Calculated properties

Calculations on Sc4CSeS2 (I4/mmm) with DFT-PBEsol yield a bulk modulus of 109 GPa.

Calculations on a neutral Sn-site vacancy (site 2 of 4) in Bi2Sn4Cu5Au (P3m1) (36-atom cell, from the pure elements) with DFT-PBEsol yield a formation energy of 1.4 eV.

With DFT-PBEsol, we obtain for Co6Ir2CuRu6 (Cm) (remark: not the ground state) a mean distance from Ir to its 12 nearest neighbours of 2.613 Å and a mean distance from Cu to its 12 nearest neighbours of 2.618 Å.

With DFT-PBEsol, we obtain for a neutral Al-on-Ga antisite (4-fold site) in Al4Ga3ZnBa2 (P-4m2) (30-atom cell, from the pure elements) a formation energy of 0.3 eV.

Calculations on a (110) slab of CoIr2 (about 9 Å thick ({100} on the underlying cubic axes), with Fe for the outermost Co) with DFT-PBEsol yield a magnetic moment of 0.5 μB per atom.

With DFT-HSE06, we obtain for a neutral Ge vacancy in Pt7Ge (Fm-3m) (32-atom cell, Pt-rich) (remark: doubtful: it includes the strain energy of another functional's geometry) a formation energy of 0.5 eV.

Calculations on the (110) face of η-Mn3N2 (I4/mmm) (5.9 Å film) with DFT-PBEsol (remark: not the ground state) yield a calculated band gap of 0.0 eV.

Calculations on Bi-site Pb in BiNiLa (P6_3/mmc) (1 in 12) with DFT-r2SCAN yield a substitution energy of 0.7 eV.